Computed values

According to r2SCAN, Hf2Pt2In (P4/mbm) has a CIE 1976 lightness of 77, a redness (a*) of 3, a CIELAB b* (+ yellow, − blue) of 2 and a CIELAB chroma C* of 4.
At the r2SCAN level, Mg2ZnGa2 (Amm2) shows a CIE 1976 lightness of 92, a redness (a*) of 0.00, a CIELAB b* (+ yellow, − blue) of 0.00 and a CIELAB chroma C* of 0.00.
At the r2SCAN level, BaSr2Ag9 (R-3m) shows a CIE 1976 lightness of 89, a redness (a*) of 0.00, a CIELAB b* (+ yellow, − blue) of 6 and a CIELAB chroma C* of 6.
According to r2SCAN, MnIrAl2 (I4/mmm) has a CIE 1976 lightness of 78, a redness (a*) of -5, a CIELAB b* (+ yellow, − blue) of 6 and a CIELAB chroma C* of 8.